1. Cr1 O64 Sr16 Te15 (space group P2, monoclinic): HSE06 calculated energy band gap 2.79 eV
2. O24 Po1 W7 (space group P-1, triclinic): r2SCAN+U modulus of rigidity 55 GPa, E 122 GPa